DFT results

crystal & system & functional & remark & result \\
\hline
near-interface Ga dangling bond (three N neighbours) with an extra O, Si$_3$N$_4$ on polar-face GaN & depth 0.6 Å in the GaN, Ga-polar (0001) face against Si$_3$N$_4$, interface 1 & DFT-HSE06 & one site in one model; the site was built around H, so may be tight; a lower structure may be missing; the passivant also bonds to other atoms; not checked against measurements & energy gain upon attaching an isolated oxygen atom with the electron chemical potential at the VBM of GaN 2.19 eV; energy released on binding a free O atom with the Fermi level in the middle of the GaN band gap 5.40 eV \\
an N vacancy with added O near the interface of Si3N4 on Si(001) & 2.1 Å into the amorphous Si3N4 from interface 1 & DFT-HSE06 & one site in one model; a lower state of another sort isn't counted; includes a wider rearrangement of the stack; the defect moves or rebonds away from this site; not checked against measurements & O binding energy with respect to the isolated atom, Fermi energy at the centre of the Si band gap (positive if binding is favourable) 8.64 eV \\